At the DD-r2SCANH with spin-orbit coupling level, TlInS2-III [P63/mmc] shows an excess of the least direct gap over the band gap by DD-r2SCANH of 1.16 eV.
At the r2SCAN0 level, Ca16Zr15VO48 [P-1] shows a volume of 13 Å³ per atom.
According to r2SCAN+rVV10, the (0001) facet of rhombohedral Th2C [R-3m, No. 166] has a surface energy of 0.9 J/m².
According to the study of a defect in DD-RSH-CAM (in r2SCAN's lattice), Ag on Al's site in chalcopyrite AgAlSe2 [I-42d] has a defect's donor level by DD-RSH-CAM, below the conduction-band bottom of 2.39 eV, a defect's acceptor level by DD-RSH-CAM, above the valence-band top of 0.95 eV and a defect's deepest level by DD-RSH-CAM, from the nearer band edge of 1.47 eV.
At the RPBE level, the (010) surface of Ag2ZnSiS4 [Pc] shows an adsorption energy of H by RPBE of 1.26 eV.
According to r2SCANh, orthorhombic Pd4SiSb [Pnma, No. 62] has an energy of formation of -0.6 eV per atom.
According to r²SCAN, monoclinic Pd8Au2Tl [C2/m, No. 12] has a density of 13.73 g/cm³, an energy above competing phases of -4 meV/atom, a cohesive energy of 3.93 eV/atom and a states at Fermi level of 0.82 per eV per atom.
According to r2SCAN+rVV10, the (001) facet of tetragonal SnTe3 [P4/mmm, No. 123] has a surface energy of 0.3 J/m².
At the r²SCAN level, the (001) facet of orthorhombic Mg6GaGe2 [Immm, No. 71] shows a surface energy of 0.8 J/m².
At the GGA-PBEsol level, the (10-11) facet of Hf2SnN MAX phase [P63/mmc, No. 194] shows a surface energy of 1.5 J/m².
According to r2SCAN+rVV10, the (012) facet of orthorhombic Sc4GaS2 [Cmcm, No. 63] has a surface energy of 1.4 J/m².
According to r2SCAN, of the electrons alone, at long wavelengths, tetragonal double perovskite Sr2GaSbO6 has a refractive index of 1.996 and a birefringence of 0.007.
At the r²SCAN level, InB3O6 [C2] shows a net moment of 0.0 μB per atom.
At the r²SCAN level, the (110) surface of NiZnBi [F-43m] (no spin) shows a surface energy of 0.8 J/m².
According to HSE, Sr6HfO8 [Fm-3m] has a net moment of 0.0 μB per atom.
At the the study of doping limits (r2SCAN, against HSE06's band edges) level, trigonal BaZnO2 [P3121, No. 152] shows a p-type doping limit above the valence-band top of 0.45 eV.
According to r²SCAN, MgCd3Se4 [P-43m] has an electronic permittivity by r2SCAN of 5.74.
At the r2SCAN+rVV10 level, the (10-11) facet of 8H-SiC (remark: may be polar) shows a surface energy of 3.9 J/m². In the lab, SiC (phase not stated) shows a mean surface energy of 2.8 J/m² (ceramic).
At the r²SCAN level, orthorhombic FeSn2 [Fddd, No. 70] shows an energy of the cheapest swap of two unlike atoms of 1.89 eV.
At the r2SCAN+U level, CaCu2O4 [I41/a] shows a volume of 11 Å³ per atom.
At the r2SCAN+rVV10 level, the (22-1) surface of Pb5Bi4 [C2/m] shows a surface energy of 0.5 J/m².
At the PBE0 level, tetragonal Zr15WO32 [I-42m, No. 121] shows an energy of formation of -3.5 eV per atom.
According to HSE, rhombohedral ordered Mg0.5Hg0.5O [R-3m, No. 166] has a calculated least direct gap of 3.76 eV, a calculated band gap with spin-orbit coupling of 3.18 eV, a density of 7.95 g/cm³ and an energy above competing phases of 16 meV/atom.
According to r²SCAN, tetragonal Ta8Ir [I4/mmm, No. 139] has a shear modulus of 67 GPa and a Young's modulus of 183 GPa.